With SevenNet-0 (machine-learned potential), we obtain for CdPt₅ (space group Cmmm, no. 65) a Hill-averaged shear modulus G_H of 34.55 GPa, a VRH Young's modulus of 98.04 GPa, a maximum zone-centre vibrational frequency of the computational cell of 158.2 cm^-1, a VRH Poisson's ratio of 0.419, an aggregate compressional wave velocity V_P of 3.673 km s⁻¹ and a polycrystalline transverse sound velocity of 1.374 km s⁻¹.
With PET-OMat-S (machine-learned potential), we obtain for CrMn₂Ti₂W (space group P4mm, no. 99) (SL with (m, n) = (1, 1)) a Hill-averaged shear modulus G_H of 98.42 GPa, a VRH Young's modulus of 248.4 GPa, a VRH Poisson's ratio of 0.262, an aggregate compressional wave velocity V_P of 5.808 km s⁻¹, a polycrystalline transverse sound velocity of 3.299 km s⁻¹ and a Debye temperature from elastic constants of 458.5 K.